Task: estimate the MACE-MPA-0 (machine-learned potential) result for CaFeNiSi2 [I-4m2].
Answer: energy of formation -0.5 eV/atom

Task: estimate the PBEsol+D3(BJ) result for Cd1 O4 Sn1 Zn2 [P3m1, #156] (remark: doubtful: it includes the strain energy of another functional's geometry).
Answer: energy of formation -1.2 eV/atom